DFT results

When Al4S4TeSe (Cm) (-1.5% biaxial strain in the (100) plane) is calculated with r²SCAN+D3(BJ), the mean atomic volume is 22.2 A^3/atom.
When In4NAs3 (P3m1) is calculated with DFT (PBEsol), the mean atomic volume is 24.8 A^3/atom.
When L12 trinickel aluminide (-1% uniaxial strain along [001]) is calculated with DFT (r2SCAN), the magnetization M is 0.22 μ_B/atom. When unstrained Ni3Al (Pm-3m) is measured, the saturation moment per atom is 0.0563 μB (magnetization measurement).
When GaAlNAs (P2221) (+1% biaxial strain in the (010) plane) is calculated with N12-SX (remark: doubtful: the average over energy may be far from the value at the Fermi level itself, and can even change the other way), the average DOS within approximately ±0.2 eV of the Fermi level is 0.062 states/eV per atom.